Simulation summary

cubic Ti<sub>4</sub>IrRh<sub>3</sub>As<sub>4</sub> (space group P-43m)
functional: PET-OMAD-S+D3(BJ) (machine-learned potential)
polycrystalline longitudinal elastic wave velocity v<sub>l</sub>: 5.354 km s⁻¹
shear sound speed (polycrystalline): 2.512 km s⁻¹
elastic-constant Debye temperature T<sub>D</sub>: 333.2 K